Crystal; Symmetry; Case; Theory; Remark; Result
sodium copper sulfide (NaCu3S2); I-42d; -; HSE06; -; computed band gap 2.13 eV
potassium vanadium oxide (K2V2O5); Pbam; -; r²SCAN; the magnetic order is undecided; "largest atomic moment 0.71 μB; magnetisation 0.17 T; size of the spin polarisation at Fermi level 100 %; lead of parallel spins over the best other order 2 meV per magnetic atom"
RbBa2AgHg2Se2S2F2; C2/m; (010) surface; r²SCAN; -; surface energy 0.22 J/m2
rhodium tin boride (Rh3Sn2B); P6/mmm; (21-30) facet; PBEsol; -; work function 4.35 eV
scandium hafnium nitride (Sc2HfN); R-3m; He in an interstitial position; r²SCAN; -; change of the cell's net moment with one He atom added 1.17 μB
Ga2Si3O9; P-1; -; r²SCAN; -; electronic permittivity by r2SCAN 3.50
zinc beryllium telluride (ZnBeTe2); Pna2_1; -; DD-r2SCANH with spin-orbit coupling; -; computed band gap 2.75 eV
cubic pyrochlore terbium pyrogermanate (211) surface; -; -; r²SCAN; -; surface energy 1.49 J/m2
Cs2NaBiBr6; Fm-3m; -; derived from HSE06, and from the study of self-trapping (r2SCAN+rVV10, with the carrier's self-interaction removed); -; computed band gap less the depth of the self-trapped hole's level 1.83 eV
zirconium indium nitride (Zr3InN); Pm-3m; -; r²SCAN; -; formation energy -0.96 eV/atom
V2ThSi2N; P4/mmm; -; r²SCAN; -; volume 14.9 Å³/atom
Cd6Te5S; Cm; (33-1) surface; r2SCAN+rVV10; -; surface energy 0.39 J/m2